Computed values

Formula; Symmetry; Functional; Lowest optical phonon at the zone centre (negative if imaginary) [cm⁻¹]
trinickel aluminide (Ni3Al); #225; SevenNet-0 (machine-learned potential); 191.7
LiH4WNS4; #82; PET-MAD-S 1.6+D3(BJ) (machine-learned potential); -109.0